Simulation summary

Within rev-vdW-DF2//r²SCAN+rVV10, tetrakis(ethylmethylamido)hafnium adsorbed on amorphous HfO2 with 6.7 F per nm² (1.19 nm² cell) (remark: not checked against measurements; crowded by its periodic images; one patch of a glass that a learned potential made; the slab has a lower form) is found to have an adsorption energy of the intact molecule, negative when bound of -2.22 eV.